ωB97M-V//ωB97X-D3(BJ) predicts that the gas-phase negative-ion formation process NbO + e⁻ → O + Nb⁻ (remark: not checked against measurements; an atom's spin-orbit lowering may be too small) has a 0 K thermochemical threshold energy of 6.67 eV. CCSD(T)//ωB97X-D3(BJ) predicts that the process PH(SiH$_{3}$)(g) + e⁻ → P(SiH$_{3}$)(g) + H⁺(g) + 2e⁻ (remark: not checked against measurements) has a 0 K thermochemical threshold energy of 16.82 eV. ωB97M-V//ωB97X-D3(BJ) gives the electron-impact fragmentation of C$_{2}$HCl$_{3}$ gas into the anion CCl$_{2}$⁻ and the cation CHCl⁺ (parent molecule: trichloroethylene) (remark: not checked against measurements) a 0 K thermochemical threshold energy of 13.31 eV. r2SCAN-D4//ωB97X-D3(BJ) gives the F⁻ + PBr$_{2}$⁺ ion-pair channel of gas-phase PFBr$_{2}$ under electron impact (remark: not checked against measurements) a 0 K thermochemical threshold energy of 9.99 eV.